Calculated properties

When rhombohedral Au2InSn [R3m] is calculated with DFT-PBEsol, the c13 is 83.12 GPa, the c33 is 94.31 GPa, the c44 is 33.02 GPa and the ν_VRH is 0.444.
We ran DFT (r2SCAN) on Mn3Ge [R-3m] and found that its c13 is 49.56 GPa, its c33 is 257.4 GPa, its c44 is 70.39 GPa, its maximum atom-resolved spin moment is 3.235 μ_B, its ν_VRH is 0.227 and its polycrystalline longitudinal sound velocity is 5.561 km/s. Measurements on Mn3Ge (D0_19, P63/mmc) find an ordered moment of 2.4 μB (for Mn, 77 K, composition Mn3.4Ge).
We ran DFT-PBEsol on rhombohedral Cd3Mg2S3Se2 [R3m] and found that its c13 is 38.84 GPa, its c33 is 89.04 GPa, its c44 is 14.34 GPa, its ν_VRH is 0.363, its polycrystalline longitudinal sound velocity is 4.280 km/s and its shear sound speed (polycrystalline) is 1.982 km/s.
We ran DFT-PBEsol on rhombohedral AsCaLaSe [R3m] and found that its c13 is 38.38 GPa, its c33 is 85.91 GPa, its c44 is 41.90 GPa, its ν_VRH is 0.245, its polycrystalline longitudinal sound velocity is 4.526 km/s and its shear sound speed (polycrystalline) is 2.631 km/s.
We ran DFT-PBEsol on NiAgBi2 [P-3m1] and found that its c13 is 63.17 GPa, its c33 is 114.6 GPa, its c44 is 36.46 GPa, its ν_VRH is 0.350, its polycrystalline longitudinal sound velocity is 3.302 km/s and its shear sound speed (polycrystalline) is 1.587 km/s.
When tetragonal Fe5NiPd2Pt2 [P4mm] is calculated with DFT (r2SCAN), the c13 is 154.3 GPa, the c33 is 280.1 GPa, the c44 is 94.61 GPa, the maximum atom-resolved spin moment is 3.263 μ_B, the ν_VRH is 0.329 and the polycrystalline longitudinal sound velocity is 5.004 km/s.
When BaSrS2O8 [P-3m1] is calculated with DFT-PBEsol, the c13 is 36.04 GPa, the c33 is 78.64 GPa, the c44 is 27.93 GPa and the ν_VRH is 0.329.
When hexagonal CrIr3 [P63/mmc] is calculated with DFT (r2SCAN), the c13 is 157.2 GPa, the c33 is 598.6 GPa, the c44 is 128.8 GPa, the maximum atom-resolved spin moment is 1.976 μ_B, the ν_VRH is 0.263 and the polycrystalline longitudinal sound velocity is 5.339 km/s.
We ran DFT (r2SCAN) on trigonal Co2Cu3Ni [P3m1] and found that its c13 is 95.46 GPa, its c33 is 319.0 GPa, its c44 is 51.11 GPa, its maximum atom-resolved spin moment is 1.987 μ_B, its ν_VRH is 0.329 and its polycrystalline longitudinal sound velocity is 5.517 km/s.
When tetragonal Ag2GeMgSe4 [I-4] is calculated with DFT (r2SCAN), the c13 is 45.68 GPa, the c33 is 61.00 GPa, the c44 is 18.08 GPa, the ν_VRH is 0.375, the polycrystalline longitudinal sound velocity is 3.730 km/s and the shear sound speed (polycrystalline) is 1.668 km/s.
We ran DFT (r2SCAN) on tetragonal Fe4RuV5 [P4/mmm] (remark: doubtful) and found that its c13 is 67.49 GPa, its c33 is 244.1 GPa, its c44 is 99.45 GPa, its maximum atom-resolved spin moment is 2.417 μ_B, its ν_VRH is 0.202 and its polycrystalline longitudinal sound velocity is 5.890 km/s.
We ran DFT-PBEsol on trigonal Al4As3P [P3m1] and found that its c13 is 38.47 GPa, its c33 is 152.8 GPa, its c44 is 32.01 GPa, its ν_VRH is 0.278, its Vickers hardness HV from an empirical formula is 5.963 GPa and its polycrystalline longitudinal sound velocity is 6.144 km/s.
When rhombohedral Gd7I12Ru [R-3] is calculated with DFT (r2SCAN) (remark: doubtful: the cell isn't fully relaxed), the c13 is 9.86 GPa, the c33 is 31.58 GPa, the c44 is 7.15 GPa, the maximum atom-resolved spin moment is 7.317 μ_B and the ν_VRH is 0.278.
When CaTaNO2 [I4/mcm] is calculated with DFT-PBEsol, the c13 is 104.4 GPa, the c33 is 522.8 GPa, the c44 is 116.8 GPa, the ν_VRH is 0.235, the polycrystalline longitudinal sound velocity is 7.017 km/s and the shear sound speed (polycrystalline) is 4.128 km/s.
When hexagonal GeMoRu [P-6m2] is calculated with DFT-PBEsol, the c13 is 95.16 GPa, the c33 is 494.6 GPa, the c44 is 76.26 GPa, the ν_VRH is 0.324, the polycrystalline longitudinal sound velocity is 6.124 km/s and the shear sound speed (polycrystalline) is 3.126 km/s.
When tetragonal FeGe2RuSr [I-4m2] is calculated with DFT-PBEsol, the c13 is 69.17 GPa, the c33 is 109.6 GPa, the c44 is 63.26 GPa, the maximum atom-resolved spin moment is 1.721 μ_B and the ν_VRH is 0.269.